Computed values

crystal & system & functional & remark & shortest hydrogen–copper distance, from the molecule to the surface [Å] & precursor Ru height above the top non-hydrogen atom of the undisturbed layer [Å] & net charge of the adsorbed molecule by Bader charge analysis [e] \\
\hline
clean (111) surface of copper & bis(cyclopentadienyl)ruthenium adsorbed on a full inhibitor layer of acetylacetone (enol) (bound by Hacac → C5H7O2* + ½ H2; 2.7 per nm²), supercell area of 1.48 nm² & r2SCAN+rVV10 & the inhibitors move aside, over an unknown barrier & 2.89 & 1.2 & -0.04 \\